Calculations on the initial uptake of bis(ethylcyclopentadienyl)ruthenium after the inhibitor acetylacetone (enol) (100 Pa; a layer with a one-molecule gap in each cell wherever it stays) on bare W(110) against SiOCH (modelled by methylated amorphous SiO<sub>2</sub> with 2.8 Si-CH<sub>3</sub> and 1.4 OH per nm²) (gas-phase precursor at a pressure of 10 Pa) with transition-state theory on rev-vdW-DF2//r²SCAN+rVV10 (no better than guessing on published processes) (remark: this method missed its lab check on sticking probabilities; first steps on ideal surfaces, not a film's selectivity; one patch of a glass that a learned potential made; the limits are for a further step that takes 1 s or no time; the slab may have a lower form; this approach missed its lab check on selectivity; uptake on SiOCH may be too high; uptake on W(110) may be too high) yield a lower limit of log10 of the uptake rate on W(110) over that on SiOCH (150 °C) of 19.1 and a upper limit of log10 of the uptake rate on W(110) over that on SiOCH (150 °C) of 22.0.